amorphous SiO₂ surface with a coverage of 4.1 OH/nm², etch step (*O)2SiF2 + Cl2(g) → (*O)SiClF2 + *OCl (Cl2 breaking the Si-O back bond; once the site has reacted with 1 HF), at the Si that starts bonded to F at 1.57, F at 1.58, O at 1.60 and O at 1.61 Å, whose 1.60 Å bond breaks, 1.45 nm² cell
functional: rev-vdW-DF2//r2SCAN+rVV10
remark: not checked against measurements; one patch of a glass that a learned potential made; one site of one small amorphous model; the surface is metastable, as it has a lower form
reactant adsorption energy (negative if bound): -0.46 eV
product energy relative to the separated reactants: 1.10 eV
net energy change from non-interacting reactants to product at the preferred site among those tested: 0.93 eV